Compound; Symmetry; expt.; Functional; Result
triclinic YSc2Se3Cl3; P-1; -; r2SCAN+rVV10; "density 3.73 g cm⁻³; E_hull (compound itself excluded from the hull) 29 meV/atom; crystal binding energy relative to isolated atoms 5.02 eV atom⁻¹"
B2 HfOs; -; -; r²SCAN; "density 17.93 g cm⁻³; crystal binding energy relative to isolated atoms 8.01 eV atom⁻¹; Fermi-level density of states 0.13 per eV per atom"
orthorhombic YScP; Pnma; -; GGA-PBEsol; "density 4.54 g cm⁻³; Fermi-level density of states 1.09 per eV per atom"
cubic BaAl2; Fd-3m; -; r2SCAN+rVV10; "density 4.18 g cm⁻³; E_hull (compound itself excluded from the hull) 48 meV/atom; crystal binding energy relative to isolated atoms 3.50 eV atom⁻¹; Fermi-level density of states 0.52 per eV per atom"
orthorhombic GaTeF; Cmce; -; r2SCAN+rVV10; "density 4.53 g cm⁻³; crystal binding energy relative to isolated atoms 3.53 eV atom⁻¹"
Ba(N3)I; P21/m; -; r²SCAN; "density 4.40 g cm⁻³; E_hull (compound itself excluded from the hull) 63 meV/atom; crystal binding energy relative to isolated atoms 4.30 eV atom⁻¹"
2H-PbI2; -; density = 6.2 g/cm³ (300 K); vdW-DF3-opt2; "density 6.10 g cm⁻³; E_hull (compound itself excluded from the hull) -625 meV/atom"
monoclinic Ba2Sn2Se3S; Pm; -; r2SCAN+rVV10; "density 5.37 g cm⁻³; E_hull (compound itself excluded from the hull) 27 meV/atom; crystal binding energy relative to isolated atoms 4.28 eV atom⁻¹"
trigonal MoTc2B4C; P3m1; -; r²SCAN; "density 7.72 g cm⁻³; E_hull (compound itself excluded from the hull) 71 meV/atom; crystal binding energy relative to isolated atoms 6.66 eV atom⁻¹; Fermi-level density of states 0.25 per eV per atom"
cubic Sc3AlN; Pm-3m; -; r²SCAN; "density 3.42 g cm⁻³; E_hull (compound itself excluded from the hull) -81 meV/atom; crystal binding energy relative to isolated atoms 5.29 eV atom⁻¹; Fermi-level density of states 0.48 per eV per atom"
orthorhombic MgNiF4; Cmmm; -; r²SCAN; "density 4.01 g cm⁻³; E_hull (compound itself excluded from the hull) 5 meV/atom; crystal binding energy relative to isolated atoms 4.69 eV atom⁻¹"
orthorhombic TiRuH3; Cmcm; -; r²SCAN; "density 6.46 g cm⁻³; E_hull (compound itself excluded from the hull) 55 meV/atom; crystal binding energy relative to isolated atoms 3.89 eV atom⁻¹; Fermi-level density of states 0.30 per eV per atom"
rhombohedral ScAlN2; R-3m; -; r²SCAN; "density 3.65 g cm⁻³; E_hull (compound itself excluded from the hull) 525 meV/atom; Fermi-level density of states 0.26 per eV per atom"
cubic NaMg2Au; Fm-3m; -; r²SCAN; "density 5.74 g cm⁻³; E_hull (compound itself excluded from the hull) 89 meV/atom; crystal binding energy relative to isolated atoms 2.28 eV atom⁻¹; Fermi-level density of states 0.34 per eV per atom"
rhombohedral CdCN2; R-3m; -; rev-vdW-DF2; "density 4.77 g cm⁻³; E_hull (compound itself excluded from the hull) 64 meV/atom"
monoclinic Na3TlF6; P2_1/c; -; r²SCAN; "density 4.64 g cm⁻³; E_hull (compound itself excluded from the hull) 7 meV/atom; crystal binding energy relative to isolated atoms 3.67 eV atom⁻¹"
rock-salt LaAs; Fm-3m; cohesive energy = 1039 kJ/mol (heats of formation); r2SCAN+rVV10; "density 6.03 g cm⁻³; E_hull (compound itself excluded from the hull) -270 meV/atom; crystal binding energy relative to isolated atoms 5.48 eV atom⁻¹; Fermi-level density of states 0.02 per eV per atom"
cubic NbRe2Si; Fm-3m; -; r²SCAN; "density 13.92 g cm⁻³; crystal binding energy relative to isolated atoms 6.76 eV atom⁻¹; Fermi-level density of states 0.42 per eV per atom"
orthorhombic NaMgSeCl; Pmc2_1; -; r²SCAN; "density 2.43 g cm⁻³; E_hull (compound itself excluded from the hull) 73 meV/atom; crystal binding energy relative to isolated atoms 3.37 eV atom⁻¹"
chalcopyrite ZnSiAs2; I-42d; density = 4.69 g/cm³ (298 K, pycnometry); r²SCAN; density 4.71 g cm⁻³
tetragonal CsK2CoO4; I-42m; -; r2SCAN+U; density 3.56 g cm⁻³
orthorhombic Cs2Pt3Se4; Fmmm; -; r2SCAN+rVV10; "density 7.55 g cm⁻³; E_hull (compound itself excluded from the hull) -9 meV/atom; crystal binding energy relative to isolated atoms 4.23 eV atom⁻¹"
Tl3MoO4(HTeO3)·2H2O; P-1; -; r2SCAN+rVV10; "density 5.85 g cm⁻³; E_hull (compound itself excluded from the hull) 56 meV/atom; crystal binding energy relative to isolated atoms 4.02 eV atom⁻¹"
tetragonal SrNi2Si2; I4/mmm; -; GGA-PBE; "density 5.15 g cm⁻³; E_hull (compound itself excluded from the hull) 5 meV/atom; crystal binding energy relative to isolated atoms 4.61 eV atom⁻¹; Fermi-level density of states 0.62 per eV per atom"